Simulation summary

crystal  method  remark  result
the reaction cyclo[C(C(CH2)(CH3))CH(O)CHC(CH2)CHCH]* → cyclo[C(C(CH2)2)CH(O)CHC(CH2)CHCH]* + H* on Ru(0001)  harmonic transition-state theory on rev-vdW-DF2  this method missed its lab check on barriers  log10 of the rate constant of the forward reaction in s⁻¹ at 200 °C 13.0; log10 of the rate constant of the forward reaction in s⁻¹ at 300 °C 13.1; log10 of the rate constant of the forward reaction in s⁻¹ at 400 °C 13.1; log10 of the reverse rate constant in s⁻¹ at 300 °C, per site at unit coverages 6.7
reaction of adsorbed MoO2I2 with adsorbed Si(CH3)3 to form adsorbed MoO2I and SiI(CH3)3 on Mo(110)  harmonic transition-state theory on r2SCAN+rVV10//rev-vdW-DF2  the same calculation in rev-vdW-DF2 missed its lab check on barriers  log10 of the forward rate coefficient in s⁻¹ per surface site at 200 °C, for unit coverages of the reactants -14.2; log10 of the forward rate coefficient in s⁻¹ per surface site at 300 °C, for unit coverages of the reactants -9.2; log10 of the forward rate coefficient in s⁻¹ per surface site at 400 °C, for unit coverages of the reactants -5.6